Crystal; Space group; Case; Theory; Remark; Specific surface energy [J m-2]
Zr5C4; #166; (10-11) surface, 11.5 Å film; r2SCAN+SOC; doubtful: it includes the strain energy of another functional's geometry; 3.22
Ga4InAs2Sb3; #119; (100) surface, 8.5 Å film; r2SCAN+rVV10; -; 0.65
Sn4Au2Pd; #12; (110) surface, 3.9 Å film; DFT-r2SCAN; -; 0.71
GaScY; #129; (100) surface, 12.7 Å film; SOGGA; doubtful: it includes the strain energy of another functional's geometry; 1.32
Al4CuNiRu2; #107; (100) surface, 10.0 Å film; DFT-PBEsol; -; 2.13
AgMg5Ba6; #65; (100) surface, 9.0 Å film; DFT-PBEsol; -; 0.48
Cd2ZnTe3; Cc; (010) surface, 20.2 Å film; DFT-HSE06; -; 0.25
Sr2AuAl; R3m; (11-20) surface, 9.0 Å film; DFT-r2SCAN; -; 0.66